First-principles data

Formula & Space group & System & Theory & Remark & Result \\
\hline
orthorhombic indium(II) sulfide & - & - & TASK & - & directionally averaged hole effective mass (harmonic mean) 0.399 m_0 \\
C24H16F4I2N2 & P-1 & +2.4% uniaxial strain along [010], other dimensions held & MS-PBEl & doubtful & directionally averaged hole effective mass (harmonic mean) 3.515 m_0 \\
C4H5IN2O & P-1 & - & r2SCAN+D3(BJ) & - & directionally averaged hole effective mass (harmonic mean) 3.130 m_0 \\
GaBN$_{2}$ & P$\bar{4}$m2 & uniaxial strain ∥ [110]: -1% & vdW-DF2 & doubtful: the result may have an error that comes from the set-up or the analysis & directionally averaged hole effective mass (harmonic mean) 0.628 m_0 \\
Zr$_{3}$GeO$_{8}$ & I$\bar{4}$2m & at 3 gigapascals & GGA-PBEsol & - & directionally averaged hole effective mass (harmonic mean) 1.856 m_0 \\
tetragonal bismuthyl bromide & P4/nmm & -4.5% biaxial (001) strain at constant perpendicular cell length & r2SCAN+D3(BJ) & - & directionally averaged hole effective mass (harmonic mean) 0.812 m_0; median of the optical transition energies 6.250 eV; strain energy per atom 56.90 meV per atom; ⟨σ$_{∥}$⟩ (tension positive) -10.50 GPa \\
CsNa$_{2}$As & Fm$\bar{3}$m & - & GGA-PBEsol & - & directionally averaged hole effective mass (harmonic mean) 0.188 m_0; polycrystalline shear modulus in the Voigt-Reuss-Hill approximation 4.02 GPa; Young's modulus (Voigt–Reuss–Hill average) 11.34 GPa; elastic modulus C$_{11}$ 42.66 GPa; elastic modulus C$_{12}$ 10.48 GPa \\
Fr$_{3}$KBr$_{4}$ & Cmmm & uniaxial strain ∥ [010]: +3% & rSCAN & doubtful & directionally averaged hole effective mass (harmonic mean) 1.438 m_0 \\
La$_{2}$TaNbO$_{8}$ & C2 & +1.6% biaxial (100) strain at constant perpendicular cell length & r²SCAN & doubtful & directionally averaged hole effective mass (harmonic mean) 1.796 m_0 \\
Hf$_{3}$SiO$_{8}$ & I$\bar{4}$2m & - & GGA-PBEsol & - & directionally averaged hole effective mass (harmonic mean) 2.107 m_0 \\
CdPb$_{3}$SSe$_{3}$ & Imm2 & Imm2 configuration, 50% heteroatomic pairs & r²SCAN & - & directionally averaged hole effective mass (harmonic mean) 0.155 m_0; median of the optical transition energies 3.153 eV; relative energy E$_{rel}$ (reference: Amm2 ordering) 8.875 meV per atom \\
Si2CN4 & Aea2 & -0.5% uniaxial strain along [010] & WC & doubtful & directionally averaged hole effective mass (harmonic mean) 1.792 m_0 \\